Computed values

PBE+D3(BJ) run on Ga2SeS [P-3m1, No. 164], 2D sheet, 3 layers finished: mean distance to the nearest neighbour = 2.409 Å, height between the outermost atoms = 20.41 Å, mean spacing of the layers = 7.844 Å